formula & space group & case & theory & calculated HOMO-LUMO gap [eV] \\
\hline
CGe$_{3}$Si$_{4}$ & I$\bar{4}$2m & substitutional P on the C site (PC), 1 of 8 replaced & PBEsol & 0.000 \\